Calculations on trigonal CrTiNbN3 in P-3m1 with HSE06 yield a highest spin moment of any atom of 2.647 Bohr magnetons.

With PBE+U, we obtain for hexagonal Y2LuMn3O9 in P63cm a highest spin moment of any atom of 3.850 Bohr magnetons.